DFT results

- tellurium disulfide (R-3m, #166): DFT-HSE06 computed band gap 0.78 eV
- zinc blende cadmium telluride, +1.6% uniaxial deformation along [110]: DD-RSH-CAM+SOC computed band gap 1.45 eV [expt.: unstrained CdTe (sphalerite, F-43m): band gap 1.5 eV (at Γ)]
- Cd4Zn2S3Se3 (P3m1, #156): DFT-PBEsol computed band gap 0.59 eV
- InAlSe3 (Cc, #9): B1WC computed band gap 2.15 eV